Simulation summary

| Crystal | Symmetry | System | Functional | Remark | Formation energy [eV] |
|---|---|---|---|---|---|
| Ga₆Al₂N₅As₃ | P1, no. 1 | neutral Ga_Al (next to 4 N), relative to the pure elements, supercell of 32 atoms | SOGGA | doubtful: it includes the strain energy of another functional's geometry | 1.26 |
| Sr₂Au₄AlSn₃ | P4̄m2, no. 115 | neutral V_Au (site 2 of 3), relative to the pure elements, supercell of 30 atoms | BEEF-vdW | doubtful: it includes the strain energy of another functional's geometry | 0.62 |
| Rh2Pt | I4/mmm | neutral Pt-on-Rh antisite, 27-atom cell, Pt-rich | LDA | doubtful: it includes the strain energy of another functional's geometry | -0.06 |
| Sc₃AlO | Pm3̄m, no. 221 | neutral Bᵢ, relative to the pure elements, supercell of 40 atoms | r²SCAN | - | 0.32 |
| CrRu₂Co | P4/mmm, no. 123 | neutral Ru_Cr, relative to the pure elements, supercell of 32 atoms | GGA-PBEsol | - | 0.46 |
| Cd₄S₃Se | Pm, no. 6 | neutral V_Cd (site 4 of 4), relative to the pure elements, supercell of 32 atoms | LDA | - | 3.76 |
| NbWTe₄ | P3̄m1, no. 164 | neutral V_W, relative to the pure elements, supercell of 48 atoms | MACE-MPA-0 (machine-learned potential) | doubtful: it includes the strain energy of another functional's geometry | 1.29 |
| MgYPt2 | Fm-3m | neutral Pt vacancy, 32-atom cell, from the pure elements | HSE | doubtful: it includes the strain energy of another functional's geometry | 1.49 |
| Mg₂CdZn₄O₇ | R3m, no. 160 | neutral Mg_Zn (site 1 of 4), relative to the pure elements, supercell of 42 atoms | OFR2 | doubtful: it includes the strain energy of another functional's geometry | -2.37 |
| NbMoS2Se2 | P-6m2 | neutral Se vacancy, 24-atom cell, from the pure elements | LDA | doubtful: it includes the strain energy of another functional's geometry | 3.36 |
| Ca₂LaAgF₈ | I4/mmm, no. 139 | neutral V_Ca, relative to the pure elements, supercell of 24 atoms | GGA-PBEsol | - | 9.99 |
| BaPdP | P2₁3, no. 198 | neutral V_P, relative to the pure elements, supercell of 24 atoms | MACE-MPA-0 (machine-learned potential) | - | 2.43 |
| HfTiVSe₆ | - | neutral v_Se (next to 2 Ti and 1 V) in a sheet, relative to the pure elements, supercell of 27 atoms | r²SCAN | - | 1.17 |
| Hg₃Zn₂Se₂Te₃ | Cm, no. 8 | neutral V_Te (site 3 of 3), relative to the pure elements, supercell of 30 atoms | r²SCAN | - | 1.39 |
| Ti₁₂AgIn₃ | P4/mmm, no. 123 | neutral Ag_In (site 2 of 2), relative to the pure elements, supercell of 32 atoms | r2SCAN+D3(BJ) | - | 1.12 |
| Sr2Au3CuGa4 | C222 | neutral Cu interstitial, 30-atom cell, from the pure elements | AM05 | doubtful: it includes the strain energy of another functional's geometry | 0.95 |